First-principles data

[r2SCAN+rVV10] vacuum-separated HfO2 (100) slab containing 6 cation layers and constructed from the monoclinic structure (space group P21/c), ε∥ = -1.5% (biaxial), no surface passivation (remark: not checked against measurements): mean bond length of surface oxygen with 2 cation neighbours = 1.97 angstrom, average net atomic charge (Bader) of surface oxygen with 2 cation neighbors = -1.22 e, mean bond length of surface oxygen with 4 cation neighbours = 2.21 angstrom, average net atomic charge (Bader) of surface oxygen with 4 cation neighbors = -1.37 e
[DFT (r2SCAN)] ZrO2 [Pca21], Cd on Zr's site (remark: this charge state isn't settled): shortest Cd–O separation, defect charge +1 = 2.12 angstrom, Δr(Cd) from the lattice site, q = +1 = 0.07 angstrom
[DFT (r2SCAN)] Al2O3 [R-3c], corundum lattice, stretched along [0001] with full lateral and shear relaxation (remark: this method missed its lab check; in r2SCAN an instability sets in before the peak): ideal strength in tension (first peak of the true stress vs. strain curve) = 67.3 GPa, ideal strength to Young's modulus ratio = 0.145
[r2SCAN+rVV10] amorphous SiO2 with 4.1 OH per 100 Å² of surface, reaction O-H* + MoO2Cl2 → O-MoO2Cl* + HCl at a full inhibitor layer of dichlorodimethylsilane (bound by SiMe2Cl2 + H* → SiC2H6Cl* + HCl; 2.8 per nm²), less one molecule per cell,, 1.45 nm² of surface per supercell (remark: one patch of a glass that a learned potential made; the slab has a lower form): net Bader charge of the reacting O atom at the TS = -1.41 e, net Bader charge of the reacting H atom at the TS = 0.51 e, net Bader charge of the reacting Mo atom at the TS = 2.55 e, net Bader charge of the reacting Cl atom at the TS = -0.55 e
[optB88-vdW//rev-vdW-DF2] reaction MoCp2Cl2* + Al* → MoCp2Cl* + AlCl* on Mo(110) (remark: this method puts whole depositions too far uphill): reaction energy relative to isolated adsorbed species, without coadsorbate interactions = -2.79 eV
[RPBE//rev-vdW-DF2] Cl elimination from adsorbed cyclo[CH(SiCl)CHCHCHCH] to adsorbed cyclo[CH(Si)CHCHCHCH] plus adsorbed Cl on the Si-terminated TaSi2(10-12) surface: activation energy (Ea) relative to the adsorbed reactant state = 0.41 eV
[ωB97X-D3(BJ)] gaseous As(O)H2⁻, singlet, anion of: dihydridooxoarsenic: As–O separation = 1.691 angstrom, As–H distance (center to ligand) = 1.580 angstrom, H–As–H valence angle = 88 degrees, θ(H–As–O) = 105 degrees
[RPBE//rev-vdW-DF2] Al(C2H5)Cl2(ads) → AlCl2(ads) + C2H5(ads) on Al-terminated theta-CuAl2(001) (remark: this method puts whole depositions too far uphill): reaction energy relative to isolated adsorbed species, without coadsorbate interactions = 0.05 eV
[DFT (LDA)] 8-formula-unit SrTiO3 perovskite supercell with 4 La substituted for Sr and 4 Sc for Ti, one SQS supercell relaxed to zero stress, P1 symmetry, apc ≤ bpc ≤ cpc, monodomain, fixed-strain response at T = 0 K (remark: the same calculation in r2SCAN+rVV10 missed its lab check; the cell is polar, so this may be a frozen ferroelectric's response; omits the quantum motion that keeps real SrTiO3 non-polar): average total (electronic + ionic) dielectric constant = 58.6, a-axis static dielectric constant = 56.1, static dielectric constant along b = 68.7, static dielectric tensor component εcc = 51.1
[r2SCAN on r2SCAN+rVV10 geometries] B- and P-doped silica glass with B:P:Si = 3:2:14 (simulated as Si28B6P4O75), one HF molecule (remark: not checked against measurements; the glass is a bond-switching model; for the intact gas, which may also react with the glass): dissolution energy at the most favourable site (referenced to the free gas, negative for binding, 5-cell median) = -0.59 eV
[RPBE-D3//r2SCAN+rVV10] dicobalt hexacarbonyl tert-butylacetylene adsorbed on Si(111), with one CH3 on each top Si atom, associative (non-dissociative) adsorption at 0.87 nm⁻² (remark: not checked against measurements): Ead (negative values indicate attraction to the surface) = -0.64 eV
[DFT (r2SCAN)] amorphous In-Ga-Zn oxide (In:Ga:Zn = 1:3:2), O atom (bonded to 1 Ga and 3 Zn at 1.81 to 2.04 Å), defect-free, quenched sample 4 (remark: such values missed their lab check; a learned potential made the glass; the sign means little, as η is near 1): ¹⁷O quadrupole coupling constant (C_Q) = 2.70 MHz, quadrupolar asymmetry parameter ηQ = 0.92
[LAK on r2SCAN geometries] 3C-SiC (space group F-43m) doped with 1.8×10²¹ cm⁻³ Bi occupying 3.7% of the C sites, periodic charge-neutral doping, pristine r2SCAN lattice constants, SOC not included (remark: not checked against measurements; the valence band edge is ill-defined): calculated in-gap impurity band centroid above the valence band edge = 0.68 eV, calculated energy of the in-gap impurity band bottom with respect to the valence band edge = 0.27 eV, calculated in-gap impurity band top (VBM = 0) = 1.07 eV, fractional occupancy f of the in-gap impurity band = 100 %, degree of localisation on Bi of the impurity band in the gap = 31 %, proportion of the impurity-induced gap states on the bismuth atom's nearest neighbours = 16 %
[harmonic transition-state theory on RPBE//rev-vdW-DF2] the reaction Ru(hfac)2* → Ru(hfac)* + hfac* on Ru(0001), hfac: hexafluoroacetylacetonate: log10 kf(200 °C) in s⁻¹ = 6.0, log10 kf(300 °C) in s⁻¹ = 7.4, log10 kf(400 °C) in s⁻¹ = 8.4, lg(k_rev/s⁻¹) at 300 °C, site-normalised, unit coverages = 7.6
[LAK on r2SCAN geometries] amorphous InGaZnO4 (cooled at 3 K/ps), O atom (bonded to 1 In, 2 Ga and 1 Zn; 3.07 Å from the defect) at interstitial H (charge -1; as H on metal; nearest metals In at 1.8 Å, Ga at 1.9 Å, Ga at 2.5 Å, Ga at 2.8 Å and In at 3.8 Å) (remark: such values missed their lab check; a learned potential made the glass; usually not the lowest form at this charge; includes a lasting rearrangement of the glass): ¹⁷O quadrupole coupling constant (C_Q) = -2.24 MHz
[LAK + Boltzmann transport] Al-terminated CsCl-type NiAl(111) with one adsorbed O atom per cell, 128 Å² surface cell (remark: the same calculation in r2SCAN missed its lab check on pure metals): surface diffuseness 1 − p (0 = fully specular) = 0.802, resistivity size-effect coefficient per surface, Δρ × t, thick-film limit = 12.72 μΩ cm nm, diffuse electron scattering cross section per defect = 3.0 Å², Δ(ρt) relative to the clean surface, per defect per nm² = 0.48 μΩ cm nm
[PBE0-D3(BJ)/SMD//B3LYP-D4 with 12 explicit outer waters] aqueous half-reaction [MnO4]⁻ + e⁻ ⇌ [MnO4]²⁻ (remark: the method's mean absolute error on like measurements is 0.19 V): standard reduction potential vs. SHE = 1.20 V
[r2SCAN+rVV10 on rescaled rev-vdW-DF2 geometries] carbon ingress at the stepped (211) face of iridium, 1.4 C atoms per nm², from the lowest-energy adsorption site to the lowest-energy subsurface site at depth ≤ 2.15 Å: overall energy barrier without zero-point correction = 1.29 eV
[ωB97X-D3(BJ)] gaseous NbOF2, name: difluorooxoniobium: Nb–O separation = 1.684 angstrom, Nb–F distance (center to ligand) = 1.884 angstrom, F–Nb–F valence angle = 126 degrees, θ(F–Nb–O) = 115 degrees
[DLPNO-CCSD(T)/CBS//B3LYP-D4 plus ωB97M-V/SMD solvation with no outer waters and a literature proton hydration energy] formation of the [Cu(C3H2O4)(H2O)2]⁻ anion by H⁺ release from aqueous [Cu(C3H3O4)(H2O)2], ligand, in any protonation state: malonate (remark: the same calculation in ωB97M-V/SMD missed its lab check; the method's mean absolute error on like measurements is 4.4 log units): pKa (25 °C) = 9.2
[LAK on r2SCAN geometries] amorphous indium gallium zinc oxide with an atomic ratio of In:Ga:Zn = 2:1:3, O atom (bonded to 1 Ga and 3 Zn; 3.46 Å from the defect) at interstitial H (charge -1; as H on metal; nearest metals Zn at 1.6 Å, Zn at 1.9 Å, Zn at 2.8 Å, Zn at 3.0 Å and In at 3.1 Å) (remark: such values missed their lab check; a learned potential made the glass; the structure isn't a minimum in HSE06; usually not the lowest form at this charge): ¹⁷O quadrupole coupling constant (C_Q) = -2.47 MHz
[DFT (r2SCAN)] polar orthorhombic (Pca21) HfO2 with Gd on 6.25% of the cation sites and compensating vacancies on 1.56% of the O sites, (001) film, -1% biaxial strain, one Hf30Gd2O63 SQS (remark: not checked against measurements): a-axis lattice parameter = 5.214 angstrom, unit-cell edge b = 4.999 angstrom, lattice constant c = 5.125 angstrom
[rev-vdW-DF2] Si-terminated tetragonal WSi2(112) with one W atom 3.1 Å below the surface replaced by Pt (remark: this method missed its lab check on pure metals): formation energy of substitutional Pt on the W site (referenced to the elemental solids) = 0.50 eV, ΔE_seg (this site minus the equivalent site at 5.1 Å depth) = -0.45 eV
[rev-vdW-DF2] bare Ta(110), ordered monolayer of the carboxylic acid C5H10O2 (R-COOH → RCOO* + ½ H2, R = butyl), 4.35 molecules per nm², 1 per cell (remark: this kind of calculation missed its lab check; such changes were mostly too negative; a carboxylate has bent over, and binds through its carbon too): ΔΦ = -1.62 eV